Computed values

1. MoCp2Cl2 adsorbed on Mo(110) precovered with 14.3 Al per nm², supercell area of 1.75 nm²: rev-vdW-DF2 (remark: this method missed its lab check on clean surfaces; an adsorbed state may be short-lived; it may split as it lands; the clean surface was searched harder than the layer; it binds differently on the clean surface) change in adsorption energy relative to the clean surface (positive = weaker binding) 1.73 eV
2. gallium monoarsenide, Mg–N defect pair (Mg_{Ga}–N_{As}), charge -1, C3v symmetry, local vibrational mode: the 3rd highest of 3: r2SCAN KE(defect Mg)/KE(mode) 0.52, kinetic energy fraction of the mode localised on the largest contributor of the 3 Ga neighbours at 2.03 Å from the defect N 0.07, 2nd highest kinetic energy distribution (KED) fraction among the 3 gallium atoms 2.03 Å from the defect's nitrogen 0.07, squared amplitude of the normalised mass-weighted eigenvector on a Ga atom 2.03 Å from the defect N, 3rd largest of 3 such values 0.07, KE(defect N)/KE(mode) 0.06, fractional contribution to the mode's kinetic energy from the largest contributor of 3 arsenic atoms 2.62 Å from the defect's magnesium 0.04
3. clean (010) face of orthorhombic NiSi (Pnma, shortest axis b), Al atom (bonded to C and 2 Cl, and to Si of the surface) of intact adsorbed AlMeCl2, adsorbed at a surface density of 0.89 × 10¹⁴ per cm²: r2SCAN ΔSCF on r2SCAN+rVV10 geometries (remark: not checked against measurements; the thin slab distorts; the surface is metastable, as it has a lower form; at best metastable, as a reacted form is lower) core-level Al 2p3/2 binding-energy shift (relative to Al bonded to C and 2 Cl in gaseous AlMeCl2, after adding the adsorbate-free surface's work function) -3.29 eV, initial-state part of the Al 2p3/2 shift (relative to Al bonded to C and 2 Cl in gaseous AlMeCl2, after adding the adsorbate-free surface's work function) -0.52 eV, final-state (screening) part of the Al 2p3/2 shift (relative to Al bonded to C and 2 Cl in gaseous AlMeCl2, after adding the adsorbate-free surface's work function) -2.77 eV
4. the reaction RhCl3* → RhCl2* + Cl* on Rh(111) precovered with 9.9 Si per nm², 1.01 nm² cell: r2SCAN+rVV10//rev-vdW-DF2 (remark: the same calculation in rev-vdW-DF2 missed its lab check on clean surfaces' barriers; the slab's lower magnetic state isn't used) apparent activation barrier, referenced to the gas-phase reactant -6.93 eV
5. Ni-site Ti in amorphous Ni55W45, avg. over sites: RPBE on r2SCAN geometries (remark: the same calculation in r2SCAN missed its lab check; a learned potential made the glass; only 1 site gave a value; sites were chosen for an easy hop of the host's atom) activation energy offset from nickel self-diffusion by vacancy hopping (migration energy difference minus vacancy binding energy) -0.73 eV
6. a-GaZnO (Ga:Zn = 1:5), O atom (neighbours Zn at 1.91 Å (which has 4 O), Zn at 1.92 Å (4 O), Zn at 1.99 Å (5 O), Zn at 2.05 Å (4 O)), quenched sample no. 6, free of defects, convolved with a 1 eV broadening function, energies calibrated on the observed peak of ZnO: LAK with a full core hole on r2SCAN geometries (remark: such values missed their lab check; a learned potential made the glass) O K-edge XANES onset energy at σ = 0.25 Mb 531.87 eV, O K-edge XAS intensity-weighted average energy (IWAE, 528–548 eV) 538.99 eV, O K-edge XAS peak position (1st of 5 peaks) 534.2 eV, O K-edge photoabsorption peak location (no. 2 of 5) 537.5 eV, hν at O K-edge XAS peak 3 of 5 540.4 eV, O K-edge XAS peak position (4th of 5 peaks) 543.4 eV
7. germanium Ge-Ge bond oxidation (aqueous, oxidizer H2SO5, cluster model GeH(OH)2-GeH3), 3 further explicit H2O molecules, [etchant] 1 M, preassociated, alternative path, multistep oxidation pathway: PBE0-D3(BJ)/SMD//B3LYP-D4 (remark: this method missed its lab check; ωB97M-V's barriers for Ge and SiGe are far above those from measured etch rates) effective activation Gibbs energy at 25 °C (maximum rise above the lowest preceding minimum, reactants included) 78.8 kJ mol⁻¹
8. bare, unpassivated (-111) surface of the monoclinic polymorph of HfO2, surface O atom (bonded to 3 Hf, and to Sn of the adsorbate; 0.5 Å below the adsorbate-free surface's top heavy atom) beside the adsorbed product of the step Sn(NMe2)4 → Sn(NMe2)3* + NMe2*, adsorbed at a surface density of 0.76 × 10¹⁴ per cm²: r2SCAN on r2SCAN+rVV10 geometries (remark: the product may have lower forms) O Bader charge (ground state) -1.37 e, Bader charge on core-ionised O, counting the hole's positive charge -0.84 e